Formula; System; Functional; Remark; Br 3d5/2 core ionization energy (relative to the vacuum level of the surface with no adsorbate, calibrated using one experimental peak) [eV]
clean a-Al2O3 slab; Br atom (bonded to Al of the surface) of reacted HBr (split into Br (on Al) and H (on O)), surface concentration Γ = 0.90 nm⁻²; r2SCAN ΔSCF on r2SCAN+rVV10 geometries; "its lab check passed, but had no case like this; one small patch, and a learned potential made the glass; other products may be lower"; 74.62